compound, space group, functional, electron effective mass [m_0]
CuScSe2, No. 156, MGGAC, 0.74